{"formula": "Sr4TeSe3", "sg": "P4/mmm", "xc": "r²SCAN-L", "hole mass (harmonic mean over directions) [m_e]": 0.454}
{"formula": "Na2ThP2", "sg": "P-3m1", "xc": "HSEsol", "electron effective mass [electron masses]": 0.55}
{"formula": "Ir1 Sb1", "sg": "F-43m", "xc": "PET-MAD-S 1.6 (machine-learned potential)", "bulk modulus [GPa]": 111}
{"formula": "Al2 As1 B3 P4", "sg": "R3m", "xc": "r²SCAN", "electron effective mass [electron masses]": 0.40}
{"formula": "Cu2 In1 Te4 Y1", "sg": "P2/m", "xc": "GGA-PBEsol", "formation energy [eV per atom]": -0.47}
{"formula": "CI4", "sg": "I-42m", "xc": "rVV10", "volume [Å³ per atom]": 36.3}
{"formula": "P2S3", "sg": "Pnma", "xc": "HSE06+D3(BJ)", "calculated smallest direct gap [eV]": 1.574}
{"formula": "Cl2 Hg1 O2 Pb2", "sg": "C2/m", "case": "(010) biaxial strain, ε = +1.2%", "xc": "DSH", "onset of strong absorption (10 per μm) [eV]": 4.588, "reflectance at 589 nm [%]": 13.75, "refractive index at 589 nm": 2.179, "extinction coefficient at 589 nm": 0.000, "refractive index at 193 nm": 2.573, "extinction coefficient at 193 nm": 1.356}